DFT results

Crystal, Space group, Method, Result
CoNi8, I4/mmm, DFT (r2SCAN), max. phonon frequency 303 cm⁻¹; ⟨ωph⟩ 214 cm⁻¹; Debye characteristic temperature from the first moment of the phonon spectrum 410 K; width of the largest phonon bandgap 0 cm⁻¹; E_ZPE 39.8 meV per atom; constant-volume specific heat capacity at 298 K 0.387 J g⁻¹ K⁻¹
CoNiSi₄ (cobalt nickel silicide), R-3m, DFT (r2SCAN), max. phonon frequency 437 cm⁻¹; ⟨ωph⟩ 301 cm⁻¹; Debye characteristic temperature from the first moment of the phonon spectrum 578 K; width of the largest phonon bandgap 0 cm⁻¹; E_ZPE 56.0 meV per atom; constant-volume specific heat capacity at 298 K 0.542 J g⁻¹ K⁻¹
Sr2MgGe2O7, P-421m, DFT (r2SCAN), max. phonon frequency 869 cm⁻¹; frequency of the highest longitudinal optical (LO) mode at the Γ point 869 cm⁻¹; ⟨ωph⟩ 359 cm⁻¹; Debye characteristic temperature from the first moment of the phonon spectrum 688 K; width of the largest phonon bandgap 137 cm⁻¹; E_ZPE 66.7 meV per atom
AgNiIrF6, P-31c, r2SCAN+U, max. phonon frequency 529 cm⁻¹; ⟨ωph⟩ 268 cm⁻¹; Debye characteristic temperature from the first moment of the phonon spectrum 515 K; width of the largest phonon bandgap 58 cm⁻¹; E_ZPE 49.9 meV per atom; constant-volume specific heat capacity at 298 K 0.401 J g⁻¹ K⁻¹